First-principles data

amorphous HfO2 with 6.7 OH per 100 Å² of surface, reaction Hf(NMe2)4 → HfC8H24N4(H)* (in which the surface's O-H bond parts, with what it took from the surface in brackets; Hf(NMe2)4 = tetrakis(dimethylamido)hafnium) at a full inhibitor layer of butanoic acid (bound by nPrCOOH + OH* → C4H7O2* + H2O; 5.0 per nm²), less one molecule per cell,, 1.19 nm² cell / rev-vdW-DF2//r²SCAN+rVV10 (remark: not checked against measurements; one patch of a glass that a learned potential made) / transition-state energy (relative to the separated reactants): 0.41 eV / activation barrier (from the adsorbed state): 1.12 eV